Calculated properties

DFT (r2SCAN) gives AgGa3Y [#107] a per-atom electron population of the occupied Ga(4p) states of 2.3 and a band center ε_4p − E_F of occupied Ga states of -3.70 eV.